Calculated properties

Crystal & Case & Method & Remark & Result \\
\hline
MoOF₄* → MoF₄* + O* on Mo(110) already carrying 10.7 × 10¹⁴ CO/cm² & 1.12 nm² cell & harmonic transition-state theory on RPBE//rev-vdW-DF2 & a ligand has nearly left the adsorbed molecule; the barrier may be far too high, as the path may not begin at the reactant's lowest pose; the saddle has no imaginary mode on a rigid slab; may be too fast, as any rise to the separated fragments isn't counted; the reactant is unbound in this method, so this means little & log10 of the forward rate constant in s⁻¹ (200 °C) 4.1; log10 of the forward rate constant in s⁻¹ (300 °C) 5.6; log10 of the forward rate constant in s⁻¹ (400 °C) 6.6 \\
CHCCO* → CHC* + CO* on Rh(100) & - & harmonic transition-state theory on r2SCAN+rVV10//rev-vdW-DF2 & the same calculation in rev-vdW-DF2 missed its lab check on barriers & log10 of the forward rate constant in s⁻¹ (200 °C) 9.5; log10 of the forward rate constant in s⁻¹ (300 °C) 10.2; log10 of the forward rate constant in s⁻¹ (400 °C) 10.7; log10 of the backward rate constant in s⁻¹ (300 °C, per site at unit coverages) -0.6 \\
the reaction Al(iPr-amd)(CH3)2* → Al(iPr-amd)(CH3)* + CH3* on Co(0001) & iPr-amd: N,N'-diisopropylacetamidinate & harmonic transition-state theory on rev-vdW-DF2 & this method missed its lab check on barriers; no saddle, as the path falls straight to the products & log10 of the forward rate constant in s⁻¹ (200 °C) 8.7; log10 of the forward rate constant in s⁻¹ (300 °C) 8.8; log10 of the forward rate constant in s⁻¹ (400 °C) 8.8; log10 of the backward rate constant in s⁻¹ (300 °C, per site at unit coverages) 2.7; log10 of the reaction probability per collision from the gas (300 °C) -0.7 \\
reaction Ru(dmbd)(CO)3* + O* → Ru(CH3C(CH)C(CH2)CH3)(CO)3* + OH* on Ru(10-15) precovered with 5.9 O per nm² & 1.69 nm² cell, dmbd: 2,3-dimethylbutadiene & harmonic transition-state theory on rev-vdW-DF2 & this method missed its lab check on clean surfaces' barriers; the layer rearranges into a higher form than its reference, and a lower one may exist; the search may have missed a lower arrangement of the layer; only an estimate, as no saddle converged; may be too fast, as any rise to the separated fragments isn't counted & log10 of the forward rate constant in s⁻¹ (200 °C, per site at unit coverages) -4.6; log10 of the forward rate constant in s⁻¹ (300 °C, per site at unit coverages) -1.4; log10 of the forward rate constant in s⁻¹ (400 °C, per site at unit coverages) 0.8 \\
SiClOCH(CH₃)₂* → SiOCH(CH₃)₂* + Cl* on Si/Ti-terminated Ti₅Si₃(0001) & - & harmonic transition-state theory on RPBE//rev-vdW-DF2 & the program warned about an electronic state; the barrier may be far too high, as the top wasn't joined to the reactant; no saddle, as the path falls straight to the products & log10 of the forward rate constant in s⁻¹ (200 °C) 4.7; log10 of the forward rate constant in s⁻¹ (300 °C) 6.2; log10 of the forward rate constant in s⁻¹ (400 °C) 7.2; log10 of the backward rate constant in s⁻¹ (300 °C, per site at unit coverages) 0.0 \\
RuO* → Ru* + O* step on the mixed Al–Ru-terminated RuAl(110) slab & - & harmonic transition-state theory on optB88-vdW//rev-vdW-DF2 & the same calculation in rev-vdW-DF2 missed its lab check on barriers & log10 of the forward rate constant in s⁻¹ (200 °C) 10.4; log10 of the forward rate constant in s⁻¹ (300 °C) 10.7; log10 of the forward rate constant in s⁻¹ (400 °C) 10.9; log10 of the backward rate constant in s⁻¹ (300 °C, per site at unit coverages) 6.4 \\
SiFCH₃(ads) → CH₃(ads) + SiF(ads) on Mo₅Si₃(110) with Si termination & - & harmonic transition-state theory on RPBE//rev-vdW-DF2 & - & log10 of the forward rate constant in s⁻¹ (200 °C) -4.9; log10 of the forward rate constant in s⁻¹ (300 °C) -1.9; log10 of the forward rate constant in s⁻¹ (400 °C) 0.2; log10 of the backward rate constant in s⁻¹ (300 °C, per site at unit coverages) 3.1 \\
reaction AlH(CH₃)₂I* + Cu* → AlH(CH₃)I* + Cu(CH₃)* on Al/Cu-terminated θ-CuAl₂(101) & - & harmonic transition-state theory on optB88-vdW//rev-vdW-DF2 & the same calculation in rev-vdW-DF2 missed its lab check on barriers; a bond is so stretched that an adsorbate may be little more than its pieces; the barrier may be far too high, as the path may not begin at the reactant's lowest pose; only an estimate, as no saddle converged; further bonds break past the saddle & log10 of the forward rate constant in s⁻¹ (200 °C, per site at unit coverages) 0.9; log10 of the forward rate constant in s⁻¹ (300 °C, per site at unit coverages) 2.8; log10 of the forward rate constant in s⁻¹ (400 °C, per site at unit coverages) 4.2 \\
reaction Ni(tmeda)Cl2* → NiCl2* + tmeda* on Al/Ni-terminated NiAl(110) precovered with 7.3 CH3 per nm² & 1.64 nm² cell, tmeda: tetramethylethylenediamine & harmonic transition-state theory on RPBE//rev-vdW-DF2 & DFT didn't follow the whole path; may be too fast, as any rise to the separated fragments isn't counted; may be bound too weakly, as this method favours another spin; the reactant is unbound in this method, so this means little & log10 of the forward rate constant in s⁻¹ (200 °C) 3.9; log10 of the forward rate constant in s⁻¹ (300 °C) 5.5; log10 of the forward rate constant in s⁻¹ (400 °C) 6.6 \\
Hf(NH₃)Br₄* fragmentation step giving HfBr₄* + NH₃* on a HfN(100) slab with an Hf/N mixed termination & - & harmonic transition-state theory on r2SCAN+rVV10//rev-vdW-DF2 & the same calculation in rev-vdW-DF2 missed its lab check on barriers; a stray imaginary mode, so a lower structure may lie near; no saddle was found on the path & log10 of the forward rate constant in s⁻¹ (200 °C) 4.5; log10 of the forward rate constant in s⁻¹ (300 °C) 6.7; log10 of the forward rate constant in s⁻¹ (400 °C) 8.3; log10 of the backward rate constant in s⁻¹ (300 °C, per site at unit coverages) 6.9 \\
Ti(N(CH₃)₂)4(ads) → Ti(N(CH₃)₂)3(ads) + N(CH₃)₂(ads) on C54-TiSi₂(111) (Si termination) precovered with 13.2 H atoms per nm² & 1.82 nm² cell & harmonic transition-state theory on rev-vdW-DF2 & this method missed its lab check on clean surfaces' barriers; the surface itself rearranges; the layer rearranges into a lower form than its reference; the layer has a lower arrangement that the search missed; counts from the reactant's rearranged layer; the top may be too high, as its layer is in a higher form than the reactant's; the search may have missed a lower arrangement of the layer; may include a further rebuilding of the surface; may be too fast, as any rise to the separated fragments isn't counted & log10 of the forward rate constant in s⁻¹ (200 °C) -4.1; log10 of the forward rate constant in s⁻¹ (300 °C) -1.7; log10 of the forward rate constant in s⁻¹ (400 °C) 0.1 \\
reaction ZrCp2Cl* → ZrCpCl* + (Cp)* on Al-terminated D023-ZrAl3(110) & - & harmonic transition-state theory on optB88-vdW//rev-vdW-DF2 & the same calculation in rev-vdW-DF2 missed its lab check on barriers; the barrier may be far too high, as the path may not begin at the reactant's lowest pose & log10 of the forward rate constant in s⁻¹ (200 °C) 4.6; log10 of the forward rate constant in s⁻¹ (300 °C) 6.1; log10 of the forward rate constant in s⁻¹ (400 °C) 7.2; log10 of the backward rate constant in s⁻¹ (300 °C, per site at unit coverages) 3.9 \\